Simulation summary

compound; space group; system; theory; remark; ΔEf(q = 0) with the Fermi energy at the VBM [eV]; ΔEf(q = -1) with the Fermi energy at the VBM [eV]; ΔEf(q = -2) with the Fermi energy at the VBM [eV]; defect formation energy E^f for a mid-gap Fermi level [eV]
ordered AlSb0.5As0.5; P-4m2; B-on-As substitution (BAs), an ordered alloy, in the growth that favours it most, with chemical potentials relative to the elements of -0.1 eV for B and -1.22 eV for As; r2SCAN+rVV10 with HSE06 band edges; not checked against measurements; 2.96; 2.98; 3.51; 2.17